DFT results

crystal	case	functional	remark	E_CBM - E(-2/0) [eV]	E_CBM - E(-1/0) [eV]	E_CBM - E(-2/-1) [eV]
molecule of O₂ occupying an interstice of an amorphous InGaZnO₄ network quenched at 270 kelvin per picosecond	void-adjacent site where it sits as triplet O₂ in charge state 0, neither O bonded to a metal	DFT (r2SCAN)	a learned potential made the glass; not checked against measurements, and a related check on crystals missed; one site in one model; includes a lasting rearrangement of the glass	0.32	0.40	0.25